According to r2SCAN meta-GGA, Fr2ZnFe(CN)6 [Fm-3m] has a mean Bader charge (Fr) of 0.92 e, a mean Bader charge (Zn) of 1.44 e, a mean Bader charge (Fe) of 1.04 e, a mean Bader charge (C) of 0.81 e and a mean Bader charge (N) of -1.53 e.